Computed values

Task: estimate the ωB97M-V//ωB97X-D3(BJ) result for gaseous PbI4 (name: lead tetraiodide) (remark: not checked against measurements; probably a little low, as the bonds to iodine come out too short).
Answer: vertical electron affinity 2.75 eV and anion vertical detachment energy 3.74 eV

Q: What does CCSD(T)//ωB97X-D3(BJ) give for gaseous HfI2 (name: hafnium diiodide) (remark: not checked against measurements; probably a little low, as the bonds to iodine come out too short)?
A: The vertical electron affinity is 1.37 eV and the anion vertical detachment energy is 1.53 eV.